Computed values

## SnGeSi2O8 (space group No. 47)
RPBE results
me*: 0.28 mₑ

## Ge4S2SeTe (space group No. 6)
PBE0@PBE results
theoretical smallest direct gap: 1.673 eV